Computed values

## Sc$_{3}$Ru$_{2}$In$_{3}$ in P31m, In$_\text{i}^{×}$ center, calculated in a cell of 24 atoms
DFT-HSE06 results
DOS within ~0.4 eV of E$_{F}$: 0.535 states/eV per atom

## Tl$_{4}$InBr$_{5}$ in I4/m, (100)-oriented surface, d$_{slab}$ = 5.2 Å
vdW-DF3-opt1 results
remark: doubtful: it includes the strain energy of another functional's geometry
surface energy γ: 0.21 J m-2

## TaW$_{4}$MoN$_{6}$ in P$\bar{6}$m2
DFT-PBEsol results
DOS within ~0.4 eV of E$_{F}$: 0.465 states/eV per atom

## SrCuGe in P2$_{1}$3, (001)-oriented surface, d$_{slab}$ = 6.5 Å
DFT-PBEsol results
workfunction: 3.01 eV

## Mo3RuCo2Si3 in P3m1, Ni substituting for Si (next to 3 Co, 3 Mo, 1 Ru and 3 Si), 1 in 12
r²SCAN+rVV10 results
substitutional energy: 2.06 eV

## Mo$_{3}$S$_{3}$Br in R$\bar{3}$, Mo$_\text{Br}^{×}$ center, calculated in a cell of 28 atoms
PBEsol+DMFT results
largest long-lived d-shell local moment in the paramagnetic state: 0.100 μ_B
largest instantaneous d-electron local moment: 1.758 μ_B

## Zr4MnRh3 in P4/mmm, (110) surface, 6.8 Å film
DFT-PBEsol results
workfunction: 4.02 eV

## Hf$_{6}$CuZn$_{5}$ in C2/m
DFT-HSE06 results
DOS within ~0.4 eV of E$_{F}$: 0.465 states/eV per atom

## Rh$_{2}$CoAl$_{3}$ in P4/mmm
DFT-PBEsol results
elastic stiffness constant C$_{13}$: 135.6 GPa
elastic stiffness constant C$_{33}$: 351.3 GPa
elastic stiffness constant C$_{44}$: 127.7 GPa
largest local magnetic moment (spin contribution): 0.294 μ_B
Poisson's ratio (Voigt–Reuss–Hill average): 0.263
aggregate compressional wave velocity V$_{P}$: 6.852 km/s

## MnFe$_{2}$Ni in P3m1, (11$\bar{2}$0)-oriented surface, d$_{slab}$ = 3.7 Å
MACE-MPA-0 (machine-learned potential) results
surface energy γ: 2.28 J m-2

## MgNiSi in P4/nmm, (100)-oriented surface, d$_{slab}$ = 7.7 Å
DFT-HSE06 results
remark: doubtful: it includes the strain energy of another functional's geometry
surface energy γ: 1.25 J m-2

## Zr8Al3In in Imm2
DFT-PBEsol results
E$_{form}$: -0.35 eV atom⁻¹

## Mo3Se4 in R-3
GFN1-xTB (tight binding) results
computed largest energy gap near the Fermi level: 0.989 eV
computed E$_{gap}$ (HOMO-LUMO): 0.000 eV
observed: band gap = 0 eV (Chevrel phase, a metal, no gap)

## CsRbCd$_{2}$P$_{2}$ in P$\bar{3}$m1, (11$\bar{2}$0)-oriented surface, d$_{slab}$ = 8.8 Å
DFT-r2SCAN results
valence band maximum below the vacuum level: 3.54 eV

## rock-salt SnSe in Fm-3m, Br substituting for Se, 1 in 16
DFT-HSE06 results
computed largest energy gap near the Fermi level: 0.312 eV
computed E$_{gap}$ (HOMO-LUMO): 0.000 eV
observed: undoped SnSe (Pnma): band gap = 0.9 eV (approximate)

## Fe$_{2}$CuAl$_{3}$, slab cut parallel to the (110) plane, roughly 8 Å in thickness, outermost Cu sites occupied by Ag
HSE12s results
net magnetization: 0.86 μ_B/atom

## four-layer hexagonal BaRuO$_{3}$, Bi$_\text{Ru}$ center, substituted fraction x = 1/8
DFT (LDA) results
DOS within ~0.4 eV of E$_{F}$: 0.610 states/eV per atom

## Ru$_{2}$In$_{3}$Pb in Fmmm
DFT-PBEsol results
S-wave velocity of the polycrystalline material: 2.361 km/s
Θ$_{D}$ (elastic): 282.8 K

## CoNiAuCuN in Pmmm
SevenNet-0 (machine-learned potential) results
alloy formation enthalpy from the P4/mmm parent compounds Ni$_{2}$AuCuN and Co$_{2}$AuCuN: -3.652 meV atom⁻¹

## Sr$_{2}$SnO$_{2}$S$_{2}$ in C2/m
r²SCAN+D3(BJ) results
computed largest energy gap near the Fermi level: 3.004 eV
computed E$_{gap}$ (HOMO-LUMO): 3.004 eV

## BaPdNiGa in R3m, (11$\bar{2}$0)-oriented surface, d$_{slab}$ = 4.3 Å
PBEsol+DMFT results
largest long-lived d-shell local moment in the paramagnetic state: 0.269 μ_B
largest instantaneous d-electron local moment: 0.965 μ_B
ratio of the quasiparticle effective mass to the band mass: 1.437

## KTeOF$_{3}$ in P2$_{1}$, V$_\text{F}^{×}$ center (site 1 of 3), calculated in a cell of 24 atoms
DFT-r2SCAN results
M$_{tot}$ per cell: 1 μ_B
largest local magnetic moment (spin contribution): 0.129 μ_B

## Sc$_{3}$ZnN in Cmcm, (110)-oriented surface, d$_{slab}$ = 6.3 Å
HISS results
workfunction: 2.92 eV

## BaAuZnIn in R3m
DFT-r2SCAN results
DOS within ~0.2 eV of E$_{F}$: 0.740 states/eV per atom
mean Fermi velocity ⟨v$_{F}$⟩: 3.897 10⁵ m/s

## NbCoB$_{2}$ in Pnma, Zn$_\text{Co}$ center, substituted fraction x = 1/8
DFT-PBEsol results
substitutional energy: 1.52 eV

## SrHgO$_{2}$ in R$\bar{3}$m, (11$\bar{2}$0)-oriented surface, d$_{slab}$ = 11.5 Å
rSCAN results
remark: doubtful: it includes the strain energy of another functional's geometry
surface energy γ: 0.56 J m-2

## Y$_{2}$Co$_{2}$Zn in P4/mbm, Ga$_\text{Zn}$ center, substituted fraction x = 1/6
DFT-r2SCAN results
DOS within ~0.4 eV of E$_{F}$: 0.801 states/eV per atom
spin polarisation near the Fermi level: -32.68 %
M$_{tot}$ per cell: 12.45 μ_B
largest local magnetic moment (spin contribution): 1.509 μ_B

## super-Cmcm InSb, Y$_\text{In}$ center (site 1 of 2), substituted fraction x = 1/12
DFT-r2SCAN results
DOS within ~0.4 eV of E$_{F}$: 0.341 states/eV per atom

## CaPd$_{2}$PAs in I4mm, Sn$_\text{As}$ center, substituted fraction x = 1/9
DFT-PBEsol results
DOS within ~0.4 eV of E$_{F}$: 0.405 states/eV per atom

## Mn$_{2}$Fe$_{4}$Co$_{3}$Ni$_{3}$ in Pm, Zn$_\text{Ni}$ center (site 2 of 3), substituted fraction x = 1/12
DFT-PBEsol results
remark: doubtful
DOS within ~0.4 eV of E$_{F}$: 1.248 states/eV per atom
spin polarisation near the Fermi level: 2.45 %
M$_{tot}$ per cell: 47.23 μ_B
largest local magnetic moment (spin contribution): 2.458 μ_B

## Al$_{2}$B$_{4}$N$_{5}$P in R3, 2D slab, 2-layer
HSE12s results
remark: doubtful
conduction band minimum below the vacuum level: 4.10 eV

## Rh$_{5}$Pt$_{2}$ in I4/mmm, (100)-oriented surface, d$_{slab}$ = 6.7 Å
DFT-PBEsol results
surface energy γ: 2.65 J m-2